First-principles data

Within r²SCAN+rVV10, Hf$_{0.68}$Zr$_{0.17}$Al$_{0.1}$Si$_{0.05}$O$_{0.78}$N$_{0.78}$ glass (remark: a learned potential made the glass) is found to have an optical dielectric constant of 5.79 and an ε$_{s}$ of 23.5.